crystal, symmetry, case, method, remark, work function φ [eV], expt.
Fe5WSi4(110) surface, "P4/mmm, tetragonal", film thickness 3.8 Å, DFT (r2SCAN), doubtful, 4.56, -
ScZrCoSi2(001) surface, "C2/m, monoclinic", film thickness 8.2 Å, hybrid DFT (HSE06), -, 3.41, -
Hf8Sn(100) surface, "I4/mmm, tetragonal", film thickness 4.7 Å, vdW-DF-C09, -, 3.08, -
Mg4In5Ga(110) surface, "P4/mmm, tetragonal", film thickness 9.1 Å, N12, -, 3.71, -
Ta2W(10-11) surface, "P-3m1, trigonal", film thickness 9.2 Å, HISS, -, 3.35, -
Ag2TeS(110) surface, "Cmc21, orthorhombic", film thickness 12.2 Å, DFT (PBEsol), -, 4.40, -
TaNb2, -, "(001)-oriented film, approx. thickness 10 Å, Hf instead of the outermost Nb", SCAN+rVV10, -, 3.58, -
Sr4Au2N(100) surface, "I4/mmm, tetragonal", film thickness 10.1 Å, DFT (r2SCAN), -, 2.41, -
SnTe3(110) surface, "P4/mmm, tetragonal", film thickness 15.7 Å, DFT (PBEsol), doubtful, 4.53, -
Lu2Pt(010) surface, "Pnma, orthorhombic", film thickness 4.6 Å, DFT (r2SCAN), -, 2.88, -
Y3Pd(100) surface, "Pnma, orthorhombic", film thickness 10.4 Å, DFT-LDA, -, 2.00, -
Nb(111) surface, "Fd-3m, cubic", film thickness 11.0 Å, vdW-DF2, -, 4.54, "Nb (bcc, Im-3m): work function = 4.36 eV (single crystal, (111) face)"
BaCo2Ga5(010) surface, "Immm, orthorhombic", film thickness 10.3 Å, DFT (PBEsol), -, 3.83, -
Cu3Sn, Pm-3m, "(111) surface, 6.6 Å film", r2SCAN+SOC, doubtful, 4.59, -
Hf2PtSe3Te3, -, "Br substituting for Se (site 2 of 3) in a sheet, 1 in 9", optB86b-vdW, doubtful, 5.25, -
Y2ZrN3(10-10) surface, "P-3m1, trigonal", film thickness 11.6 Å, hybrid DFT (HSE06), -, 3.53, -